First-principles data

rev-vdW-DF2 predicts that substitutional Sb on the Ta site in TaSn₃S₇Se (P3m1, trigonal) (1 of 4 replaced) has a density of states within about 0.4 eV of the Fermi energy of 0.157 states/eV per atom. WC predicts that the (001) surface of Na5GaGe2 (P21/m) (8.1 Å film) has an electron affinity of 1.91 eV. DFT-LDA gives a neutral Ga vacancy defect (site 2 of 5) in InGa₅As₄Sb₂ (P3m1, trigonal) (36-atom cell, chemical potentials of the pure elements) (remark: doubtful: it includes the strain energy of another functional's geometry) a defect formation energy of 2.09 eV. HSE06 hybrid DFT gives intermetallic Mg₃TiRh₄ (R-3m, rhombohedral) (remark: doubtful: it includes the strain energy of another functional's geometry) a formation energy of -0.84 eV per atom. r2SCAN meta-GGA predicts that substitutional Se on the Ga site in hexagonal YGaO₃ (P6₃cm, hexagonal) (1 of 6 replaced) (remark: doubtful) has a computed largest Eg near the Fermi energy of 1.253 eV. vdW-DF3-opt1 gives Cu₃SbSe₄ (I-42m, tetragonal) a density of states within about 0.4 eV of the Fermi energy of 0.380 states/eV per atom. DFT (PBEsol) predicts that a neutral Cu vacancy defect in intermetallic Ag₅Cu₂ (C2/m, monoclinic) (cell size N_atoms = 35) has a density of states within about 0.4 eV of the Fermi energy of 0.286 states/eV per atom. HSEsol predicts that a neutral Al vacancy defect (next to 3 As and 3 P) in GaAl₆P₃As₄ (P-1, triclinic) (cell size N_atoms = 28) has a density of states within about 0.4 eV of the Fermi energy of 0.349 states/eV per atom.